First-principles data

an optimally tuned hybrid (PBE-based) run on Sc4C3 (I-43d, cubic) finished: calculated excess of the least direct gap over the band gap, by the optimally tuned hybrid = 0.00 eV, tuned share of exact exchange at short range = 10.2 %, spread of the Wannier function that it's tuned on = 3.00 Å²
an optimally tuned hybrid (PBE-based, with a spin-orbit correction) run on B3 beryllium telluride finished: calculated excess of the least direct gap over the band gap, by the optimally tuned hybrid = 1.80 eV
an optimally tuned hybrid (PBE-based) run on Ca3NF3 (Pm-3m, cubic) finished: calculated excess of the least direct gap over the band gap, by the optimally tuned hybrid = 0.00 eV, tuned share of exact exchange at short range = 22.4 %, spread of the Wannier function that it's tuned on = 1.90 Å²
an optimally tuned hybrid (PBE-based, with a spin-orbit correction) run on cubic perovskite lead hafnate finished: calculated excess of the least direct gap over the band gap, by the optimally tuned hybrid = 0.00 eV
an optimally tuned hybrid (PBE-based, with a spin-orbit correction) run on zinc selenide finished: calculated excess of the least direct gap over the band gap, by the optimally tuned hybrid = 0.00 eV
an optimally tuned hybrid (PBE-based, with a spin-orbit correction) run on SrGeSe2 (P21/c, monoclinic) finished: calculated excess of the least direct gap over the band gap, by the optimally tuned hybrid = 0.00 eV
an optimally tuned hybrid (PBE-based, with a spin-orbit correction) run on triclinic tungsten trioxide finished: calculated excess of the least direct gap over the band gap, by the optimally tuned hybrid = 0.00 eV
an optimally tuned hybrid (PBE-based, with a spin-orbit correction) run on BiCd2AlO6 (R3, rhombohedral) finished: calculated excess of the least direct gap over the band gap, by the optimally tuned hybrid = 0.08 eV
an optimally tuned hybrid (PBE-based) run on CaCrO4 (I41/amd) finished: calculated excess of the least direct gap over the band gap, by the optimally tuned hybrid = 0.00 eV, tuned share of exact exchange at short range = 20.6 %, spread of the Wannier function that it's tuned on = 1.07 Å²
an optimally tuned hybrid (PBE-based, with a spin-orbit correction) run on LiBiSi2O6 (C2/c, monoclinic) finished: calculated excess of the least direct gap over the band gap, by the optimally tuned hybrid = 0.00 eV
an optimally tuned hybrid (PBE-based) run on Al3O3N (R-3m, rhombohedral) finished: calculated excess of the least direct gap over the band gap, by the optimally tuned hybrid = 0.00 eV, tuned share of exact exchange at short range = 33.8 %, spread of the Wannier function that it's tuned on = 1.18 Å²
an optimally tuned hybrid (PBE-based, with a spin-orbit correction) run on SrZn2As2 (P-3m1) finished: calculated excess of the least direct gap over the band gap, by the optimally tuned hybrid = 0.00 eV